{"compound": "LaCr2Si2C", "space_group": "P4/mmm", "method": "DFT-r2SCAN", "smallest principal plasma frequency [eV]": 2.06, "max. eigenvalue of the ωp tensor [eV]": 2.17, "a-axis plasma frequency [eV]": 2.17, "intraband plasma frequency for b-axis polarisation [eV]": 2.17, "ħω_p,c [eV]": 2.06, "√⟨v_F²⟩ [10⁵ m/s]": 2.42}
{"compound": "TaCu3Te2S2", "space_group": "#35", "method": "DFT-HSE06", "computed smallest valence-to-conduction band separation at the same k-point [eV]": 2.38}